Within PBE0, triclinic Zr₅Y₂O₁₃ (P1) is found to have a theoretical least direct gap of 6.50 eV, a theoretical band gap with spin-orbit coupling of 6.48 eV, a density of 5.85 g/cm³ and an energy above competing phases of 48 meV/atom.